crystal & case & method & distance from B to Be (the 6th nearest Be) [Å] & stretching force constant between B and Be (the 6th nearest Be) [eV/Å²] \\
\hline
bromellite (beryllium oxide) & boron substitutional on oxygen, in the q = -3 charge state & DFT (PBEsol) & 1.99 & 1.1 \\